Simulation summary

1. Ti₃ZnC₂ (titanium zinc carbide) in P6₃/mmc: PBEsol+DMFT at 600 K with a fixed double counting, paramagnetic PM-state E_gap (DMFT) 0.0 eV, DMFT mass enhancement 1/Z 1.11, Sommerfeld coefficient γ per formula unit from DMFT 6.1 mJ/(mol K²), highest DMFT-calculated instantaneous local moment along the quantization axis 1.55 μ_B, maximum persistent local magnetic moment along one axis in the paramagnetic state (DMFT) 0.10 μ_B
2. Co5Pt7 in Cm: PBEsol+DMFT at 600 K with a fixed double counting, paramagnetic PM-state E_gap (DMFT) 0.0 eV, DMFT mass enhancement 1/Z 2.92, Sommerfeld coefficient γ per formula unit from DMFT 241.6 mJ/(mol K²), highest DMFT-calculated instantaneous local moment along the quantization axis 1.86 μ_B, maximum persistent local magnetic moment along one axis in the paramagnetic state (DMFT) 1.44 μ_B
3. FeBi2 in I4/mcm: r²SCAN+DMFT at 600 K with a fixed double counting, paramagnetic PM-state E_gap (DMFT) 0.0 eV, highest DMFT-calculated instantaneous local moment along the quantization axis 2.63 μ_B, maximum persistent local magnetic moment along one axis in the paramagnetic state (DMFT) 2.37 μ_B
4. Fe₃Co₄Ge₂ (iron cobalt germanide) in P3̄m1: r²SCAN+DMFT at 600 K with a fixed double counting, paramagnetic PM-state E_gap (DMFT) 0.0 eV, highest DMFT-calculated instantaneous local moment along the quantization axis 2.76 μ_B, maximum persistent local magnetic moment along one axis in the paramagnetic state (DMFT) 2.55 μ_B
5. RhHg₄ intermetallic in Im3̄m: PBEsol+DMFT at 600 K with a fixed double counting, paramagnetic PM-state E_gap (DMFT) 0.0 eV, DMFT mass enhancement 1/Z 1.05, Sommerfeld coefficient γ per formula unit from DMFT 6.0 mJ/(mol K²), highest DMFT-calculated instantaneous local moment along the quantization axis 1.02 μ_B, maximum persistent local magnetic moment along one axis in the paramagnetic state (DMFT) 0.00 μ_B
6. MgMn₂ intermetallic in P6₃/mmc, double counting: fixed, bands: pbesol, kelvin: 600: PBEsol+DMFT at 600 K with a fixed double counting, paramagnetic PM-state E_gap (DMFT) 0.0 eV, long-time local moment from DMFT 3.22 μ_B, highest DMFT-calculated instantaneous local moment along the quantization axis 3.44 μ_B
7. tau-AlMn: PBEsol+DMFT at 600 K with a fixed double counting, paramagnetic PM-state E_gap (DMFT) 0.0 eV, instantaneous local moment from dynamical mean-field theory 2.992 μ_B, long-time local moment from DMFT 2.60 μ_B
8. Ti3AlN in Pm-3m: PBEsol+DMFT at 600 K with a fixed double counting, paramagnetic PM-state E_gap (DMFT) 0.0 eV, DMFT mass enhancement 1/Z 1.23, Sommerfeld coefficient γ per formula unit from DMFT 11.9 mJ/(mol K²), highest DMFT-calculated instantaneous local moment along the quantization axis 1.61 μ_B, maximum persistent local magnetic moment along one axis in the paramagnetic state (DMFT) 0.18 μ_B